{"compound": "ordered Hf0.75Ti0.25P", "system": "(11-20)-oriented slab, about 7 Å thick", "method": "PBEsol+DMFT", "maximum long-time d-shell magnetic moment in the paramagnetic phase [Bohr magnetons]": 0.259, "maximum equal-time d-shell moment [Bohr magnetons]": 1.622, "quasi-particle mass in units of the bare band mass": 1.095}
{"compound": "In2AsBi", "space_group": "I-42d", "system": "(110) surface, 4.6 Å film", "method": "PBEsol+D3", "CBM depth below vacuum [eV]": 3.6}
{"compound": "cubic HfS2", "space_group": "Fd-3m", "system": "(001) surface plane, 7.7 Å film", "method": "r²SCAN+D3(BJ)", "E_surf [J m-2]": 0.8}
{"compound": "IrNi", "space_group": "R-3m", "system": "(10-10) surface, 4.6 Å film", "method": "DFT (PBEsol)", "WF [eV]": 5.2}
{"compound": "monoclinic AgCNO", "space_group": "P2_1/m", "system": "arsenic on the oxygen site, 1 in 8", "method": "rVV10", "remark": "doubtful: it relaxed to a cell whose proportions differ from the given one's by over 8%", "net spin magnetization integrated over the cell [Bohr magnetons]": 1, "maximum atom-resolved spin moment [Bohr magnetons]": 0.122}
{"compound": "rhombohedral Ni6Pt", "space_group": "R-3", "method": "EAM (force field)", "elastic stiffness constant C44 [GPa]": 67.64, "Poisson's ratio ν_H in the Hill approximation": 0.326, "polycrystalline P-wave velocity [km s⁻¹]": 5.094, "polycrystalline shear wave velocity [km s⁻¹]": 2.587, "elastic-constant Debye temperature T_D [K]": 386.5}
{"compound": "trigonal Pt4Se10Ti", "space_group": "P-3m1", "system": "neutral platinum monovacancy (site 1 of 2), 45-atom cell", "method": "rVV10", "mean density of states in a window of roughly ±0.4 eV centred on E_F [states/eV per atom]": 0.437}
{"compound": "rhombohedral Cl4Cu6SSe3", "space_group": "R3", "method": "MACE-MPA-0 (machine-learned potential)", "bulk modulus B_0 [GPa]": 38}